Simulation summary

With r²SCAN with HSE06 band edges, we obtain for Sn incorporated on the P sublattice (SnP) in InAl3P4 (space group P-43m) (an ordered alloy, with the pure elements as reservoirs) (remark: not checked against measurements) a defect formation energy E^f for a mid-gap Fermi level of 3.04 eV and a stable charge state q at midgap EF of -1 e. Calculations on vanadium incorporated on the Cd sublattice in Mg3CdTe4 (space group P-43m) (an ordered alloy, with the pure elements as reservoirs) with rev-vdW-DF2 with HSE06 band edges (remark: not checked against measurements) yield a defect formation energy E^f for a mid-gap Fermi level of 1.56 eV and a stable charge state q at midgap EF of 1 e. Calculations on interstitial F in MgZn3Se4 (space group P-43m) (an ordered alloy, with the pure elements as reservoirs) with HSE06 (remark: a lower state may be missing; not checked against measurements) yield a defect formation energy E^f for a mid-gap Fermi level of -2.26 eV, a stable charge state q at midgap EF of -1 e, a formation energy (charge +1, Fermi level at VBM) of -2.17 eV and a formation energy (charge -1, Fermi level at VBM) of -0.94 eV. Calculations on Er incorporated on the W sublattice (ErW) in WO3 (space group P2_1/c) (with the pure elements as reservoirs) with r²SCAN with HSE06 band edges (remark: the guest's 4f shell is frozen; not checked against measurements) yield a defect formation energy E^f for a mid-gap Fermi level of 2.26 eV and a stable charge state q at midgap EF of -3 e. With r²SCAN with HSE06 band edges, we obtain for Ni incorporated on the Hf sublattice (NiHf) in HfO2 (space group P4_2/nmc) (with the pure elements as reservoirs) (remark: not checked against measurements) a defect formation energy E^f for a mid-gap Fermi level of 7.76 eV and a stable charge state q at midgap EF of -2 e. Calculations on Sr incorporated on the In sublattice (SrIn) in In3AlAs4 (space group P-43m) (an ordered alloy, with the pure elements as reservoirs) with HSE06 (remark: a lower state may be missing; not checked against measurements) yield a defect formation energy E^f for a mid-gap Fermi level of 0.46 eV, a stable charge state q at midgap EF of -1 e, a formation energy (charge +1, Fermi level at VBM) of 0.54 eV, a formation energy (charge 0, Fermi level at VBM) of 0.72 eV and a formation energy (charge -1, Fermi level at VBM) of 0.98 eV. Calculations on Mo incorporated on the Ga sublattice (MoGa) in GaAlSb2 (space group P-4m2) (an ordered alloy, with the pure elements as reservoirs) with r²SCAN+rVV10 with HSE06 band edges (remark: not checked against measurements) yield a defect formation energy E^f for a mid-gap Fermi level of 3.02 eV and a stable charge state q at midgap EF of 1 e. With rev-vdW-DF2 with HSE06 band edges, we obtain for Y on Mg's site in MgZnO2 (space group Pmc21) (an ordered alloy, with the pure elements as reservoirs) (remark: not checked against measurements) a defect formation energy E^f for a mid-gap Fermi level of -2.14 eV and a stable charge state q at midgap EF of 1 e. Calculations on Bi incorporated on the Se sublattice (BiSe) in 2H-MoSe2 (with the pure elements as reservoirs) with rev-vdW-DF2 with HSE06 band edges (remark: not checked against measurements) yield a defect formation energy E^f for a mid-gap Fermi level of 1.86 eV and a stable charge state q at midgap EF of -1 e. With HSE06, we obtain for interstitial K in Dy2O3 (space group Ia-3) (with the pure elements as reservoirs) (remark: a lower state may be missing; the guest's 4f shell is frozen; not checked against measurements) a defect formation energy E^f for a mid-gap Fermi level of 2.78 eV, a stable charge state q at midgap EF of 1 e, a formation energy (charge +1, Fermi level at VBM) of 0.04 eV and a formation energy (charge 0, Fermi level at VBM) of 4.76 eV. With HSE06, we obtain for Ti incorporated on the Bi sublattice (TiBi) in alpha-Bi2Te3 (with the pure elements as reservoirs) (remark: a hybrid suits this metal reservoir poorly; not checked against measurements) a defect formation energy E^f for a mid-gap Fermi level of -1.44 eV, a stable charge state q at midgap EF of 0.00 e, a formation energy (charge +1, Fermi level at VBM) of -1.64 eV and a formation energy (charge 0, Fermi level at VBM) of -1.44 eV. Calculations on Se incorporated on the P sublattice (SeP) in zinc-blende AlP (with the pure elements as reservoirs) with r²SCAN with HSE06 band edges (remark: not checked against measurements) yield a defect formation energy E^f for a mid-gap Fermi level of -0.45 eV and a stable charge state q at midgap EF of 1 e. Calculations on an Ar interstitial defect (Ar_i) in zinc-blende BN (with the pure elements as reservoirs) with rev-vdW-DF2 with HSE06 band edges (remark: a lower state may be missing; not checked against measurements) yield a defect formation energy E^f for a mid-gap Fermi level of 24.01 eV and a stable charge state q at midgap EF of 1 e. Calculations on K incorporated on the Sc sublattice (KSc) in cubic Sc2O3 (on the 8a site with 6 O neighbours at a mean 2.12 Å, with the pure elements as reservoirs) with rev-vdW-DF2 with HSE06 band edges (remark: not converged with the cell's size; not checked against measurements) yield a defect formation energy E^f for a mid-gap Fermi level of 6.72 eV and a stable charge state q at midgap EF of -2 e. Calculations on Ca incorporated on the In sublattice (CaIn) in InAlP2 (space group P-4m2) (with the pure elements as reservoirs) with r²SCAN with HSE06 band edges (remark: not checked against measurements) yield a defect formation energy E^f for a mid-gap Fermi level of -0.28 eV and a stable charge state q at midgap EF of -1 e. Calculations on Cr incorporated on the As sublattice (CrAs) in monoclinic As2Se3 (space group P2_1/c) (on the 4e site with 3 Se neighbours at a mean 2.42 Å, with the pure elements as reservoirs) with r²SCAN+rVV10 with HSE06 band edges (remark: not checked against measurements) yield a defect formation energy E^f for a mid-gap Fermi level of -0.43 eV and a stable charge state q at midgap EF of 0.00 e. Calculations on Zr incorporated on the Ce sublattice (ZrCe) in cubic CeO2 (with the pure elements as reservoirs) with HSE06 (remark: a hybrid suits this metal reservoir poorly; not checked against measurements) yield a defect formation energy E^f for a mid-gap Fermi level of 1.12 eV, a stable charge state q at midgap EF of 0.00 e, a formation energy (charge +3, Fermi level at VBM) of -2.71 eV, a formation energy (charge +2, Fermi level at VBM) of -1.81 eV and a formation energy (charge 0, Fermi level at VBM) of 1.12 eV. Calculations on Li incorporated on the La sublattice (LiLa) in hexagonal La2O3 (space group P-3m1) (with the pure elements as reservoirs) with rev-vdW-DF2 with HSE06 band edges (remark: not checked against measurements) yield a defect formation energy E^f for a mid-gap Fermi level of 4.57 eV and a stable charge state q at midgap EF of -2 e. With HSE06, we obtain for Na incorporated on the Pb sublattice (NaPb) in B1 PbS (with the pure elements as reservoirs) (remark: not checked against measurements) a defect formation energy E^f for a mid-gap Fermi level of -1.29 eV, a stable charge state q at midgap EF of -1 e and a formation energy (charge -1, Fermi level at VBM) of -0.89 eV. With HSE06, we obtain for Ca incorporated on the Bi sublattice (CaBi) in BiSbTe3 (space group P2/m) (an ordered alloy, with the pure elements as reservoirs) (remark: an unsure finite-size correction; not checked against measurements) a defect formation energy E^f for a mid-gap Fermi level of -2.90 eV, a stable charge state q at midgap EF of -1 e and a formation energy (charge -1, Fermi level at VBM) of -2.58 eV. With HSE06, we obtain for N incorporated on the Se sublattice (NSe) in Zn4SeS3 (space group P-43m) (an ordered alloy, with the pure elements as reservoirs) (remark: a lower state may be missing; not checked against measurements) a defect formation energy E^f for a mid-gap Fermi level of 2.40 eV, a stable charge state q at midgap EF of -1 e and a formation energy (charge -1, Fermi level at VBM) of 3.92 eV. With rev-vdW-DF2 with HSE06 band edges, we obtain for Fe incorporated on the Al sublattice (FeAl) in Ga3AlP4 (space group P-43m) (an ordered alloy, with the pure elements as reservoirs) (remark: not checked against measurements) a defect formation energy E^f for a mid-gap Fermi level of 2.17 eV and a stable charge state q at midgap EF of -1 e. Calculations on Nb on Y's site in YAl3N4 (space group Cm) (an ordered alloy, with the pure elements as reservoirs) with rev-vdW-DF2 with HSE06 band edges (remark: not checked against measurements) yield a defect formation energy E^f for a mid-gap Fermi level of 0.01 eV and a stable charge state q at midgap EF of 2 e. Calculations on interstitial Cr in Al2SbAs (space group P-4m2) (an ordered alloy, with the pure elements as reservoirs) with r²SCAN+rVV10 with HSE06 band edges (remark: a lower state may be missing; not checked against measurements) yield a defect formation energy E^f for a mid-gap Fermi level of 1.41 eV and a stable charge state q at midgap EF of 1 e. With HSE06, we obtain for Si incorporated on the Sb sublattice (SiSb) in orthorhombic Sb2Se3 (on the 4c site with 5 Se neighbours at a mean 2.84 Å, with the pure elements as reservoirs) (remark: a lower state may be missing; not checked against measurements) a defect formation energy E^f for a mid-gap Fermi level of 0.17 eV. With HSE06, we obtain for Mo on Sb's site in stibnite Sb2S3 (space group Pnma) (on the 4c site with 5 S neighbours at a mean 2.70 Å, with the pure elements as reservoirs) (remark: a hybrid suits this metal reservoir poorly; not checked against measurements) a defect formation energy E^f for a mid-gap Fermi level of -0.48 eV, a stable charge state q at midgap EF of 0.00 e, a formation energy (charge +3, Fermi level at VBM) of -1.99 eV, a formation energy (charge +2, Fermi level at VBM) of -1.66 eV, a formation energy (charge +1, Fermi level at VBM) of -1.13 eV and a formation energy (charge 0, Fermi level at VBM) of -0.48 eV. Calculations on a Co interstitial defect (Co_i) in InAl3As4 (space group P-43m) (an ordered alloy, in the growth that favours it most, with chemical potentials relative to the elements of -0.17 eV for Co) with r²SCAN with HSE06 band edges (remark: a lower state may be missing; not checked against measurements) yield a defect formation energy E^f for a mid-gap Fermi level of 1.92 eV. With rev-vdW-DF2 with HSE06 band edges, we obtain for Re incorporated on the Ti sublattice (ReTi) in rutile TiO2 (space group P4_2/mnm) (with the pure elements as reservoirs) (remark: not checked against measurements) a defect formation energy E^f for a mid-gap Fermi level of 3.49 eV and a stable charge state q at midgap EF of 3 e. Calculations on Bi incorporated on the Ti sublattice (BiTi) in rhombohedral BaTiO3 (with the pure elements as reservoirs) with rev-vdW-DF2 with HSE06 band edges (remark: not checked against measurements) yield a defect formation energy E^f for a mid-gap Fermi level of 7.58 eV and a stable charge state q at midgap EF of -1 e. With r²SCAN with HSE06 band edges, we obtain for Hf on Ga's site in GaAl3P4 (space group P-43m) (an ordered alloy, with the pure elements as reservoirs) (remark: not checked against measurements) a defect formation energy E^f for a mid-gap Fermi level of 0.22 eV and a stable charge state q at midgap EF of 1 e. With HSE06, we obtain for Sr incorporated on the In sublattice (SrIn) in wurtzite InN (space group P6_3mc) (with the pure elements as reservoirs) (remark: an unsure finite-size correction; not checked against measurements) a defect formation energy E^f for a mid-gap Fermi level of 0.91 eV, a stable charge state q at midgap EF of 0.00 e, a formation energy (charge 0, Fermi level at VBM) of 0.91 eV and a formation energy (charge -1, Fermi level at VBM) of 1.26 eV. Calculations on a Pt interstitial defect (Pt_i) in In4AsP3 (space group P-43m) (an ordered alloy, with the pure elements as reservoirs) with rev-vdW-DF2 with HSE06 band edges (remark: a lower state may be missing; not checked against measurements) yield a defect formation energy E^f for a mid-gap Fermi level of 1.47 eV and a stable charge state q at midgap EF of 0.00 e.